[DFT (PBE)] HfTiN₂(1 1 0) surface [P4/mmm], 8.8 Å thick layer: WF = 2.28 eV
[PET-MAD-S 1.6 (machine-learned potential)] Zr₃Ti₂C₅ [C2/m], neutral vacancy on the Zr sublattice (VZr) (site 1 of 2), vs. pure elements, 30 atoms/cell: ΔE_f = 9.08 eV
[DFT (PBE)] CrCTe [Pmn2₁]: formation energy per atom = 0.62 eV/atom
[DFT (PBEsol)] In₃P₂Sb(1 0 0) surface [I-4m2], 10.8 Å thick layer: ⟨d_NN⟩ = 2.585 Å, film thickness t from the outermost nuclear positions = 9.569 Å, minimum interatomic distance = 2.518 Å